Computed values

Formula, Space group, Functional, Result
C₄H₁₂N₂O₁₀Se₂V₂, P2₁/c, r2SCAN+rVV10, mean Bader charge (N) -1.14 e; mean Bader charge (H) 0.23 e; mean Bader charge (V) 2.27 e; mean Bader charge (C) 0.29 e; mean Bader charge (O) -1.05 e; mean Bader charge (Se) 2.13 e
Ba₃S₄Br₂, C2/c, r2SCAN+rVV10, mean Bader charge (Ba) 1.51 e; mean Bader charge (S) -0.74 e; mean Bader charge (Br) -0.79 e
CsCaHgBr5, C2/c, r2SCAN+rVV10, mean Bader charge (Cs) 0.86 e; mean Bader charge (Ca) 1.57 e; mean Bader charge (Hg) 0.72 e; mean Bader charge (Br) -0.63 e
LaMoMnSi₂, I4̄m2, r²SCAN, mean Bader charge (La) 1.47 e; mean Bader charge (Mo) 0.10 e; mean Bader charge (Mn) 0.36 e; mean Bader charge (Si) -0.96 e
La₂HfRh₄As₃, P4̄m2, r²SCAN, mean Bader charge (La) 1.54 e; mean Bader charge (Hf) 1.52 e; mean Bader charge (Rh) -0.73 e; mean Bader charge (As) -0.56 e
Mn₅CrO₈, C2/m, r2SCAN+U, mean Bader charge (Mn) 1.69 e; mean Bader charge (Cr) 1.86 e; mean Bader charge (O) -1.29 e
Ca₂Ag₁₂Ga₅, R3̄m, r²SCAN, mean Bader charge (Ca) 1.47 e; mean Bader charge (Ag) -0.28 e; mean Bader charge (Ga) 0.08 e
BaZnGa₃, I4mm, r²SCAN, mean Bader charge (Ba) 1.20 e; mean Bader charge (Zn) -0.26 e; mean Bader charge (Ga) -0.31 e
BaLaMnSe₄, Cmcm, r2SCAN+rVV10, mean Bader charge (Ba) 1.44 e; mean Bader charge (La) 1.90 e; mean Bader charge (Mn) 1.18 e; mean Bader charge (Se) -1.13 e
LiCuPaTe₃, Cmcm, r2SCAN+rVV10, mean Bader charge (Li) 0.90 e; mean Bader charge (Cu) 0.03 e; mean Bader charge (Pa) 1.78 e; mean Bader charge (Te) -0.90 e
sodium diselenide (Na₂Se₂), P6₃/mmc, r2SCAN+rVV10, mean Bader charge (Na) 0.85 e; mean Bader charge (Se) -0.85 e
Sr6In2ON, Fm-3m, r2SCAN+rVV10, mean Bader charge (Sr) 1.31 e; mean Bader charge (In) -2.11 e; mean Bader charge (O) -1.57 e; mean Bader charge (N) -2.04 e
SrAg₅Ga₇, Imm2, r²SCAN, mean Bader charge (Sr) 1.37 e; mean Bader charge (Ag) -0.30 e; mean Bader charge (Ga) 0.02 e
Ca₈Rh₂Au, Cm, r²SCAN, mean Bader charge (Ca) 1.12 e; mean Bader charge (Rh) -3.28 e; mean Bader charge (Au) -2.44 e
ScNiRhSi3, I4/mmm, r²SCAN, mean Bader charge (Sc) 1.65 e; mean Bader charge (Ni) -1.21 e; mean Bader charge (Rh) -1.15 e; mean Bader charge (Si) 0.23 e
La₂Cu₃SnGe₄, P4̄m2, r²SCAN, mean Bader charge (La) 1.53 e; mean Bader charge (Cu) -0.23 e; mean Bader charge (Sn) 0.06 e; mean Bader charge (Ge) -0.61 e